Simulation summary

With HISS, we obtain for Zn<sub>6</sub>AgCuMg in Cm, monoclinic (remark: doubtful: it includes the strain energy of another functional's geometry) an alloy formation enthalpy from the C2/m parent compounds MgCu<sub>2</sub>Zn<sub>6</sub> and MgAg<sub>2</sub>Zn<sub>6</sub> of 8.130 meV/atom.